Simulation summary

SG4 gives the (100) facet of Hf2Ir [I4/mmm, No. 139] (8.1 Å thick film) a surface formation energy of 2.68 J m-2.

r2SCAN predicts that a neutral Ir-on-Cu antisite in Ti2MnIr2CuGa2 [P-4m2] (32-atom cell, from the pure elements) has an energy of formation of -0.89 eV.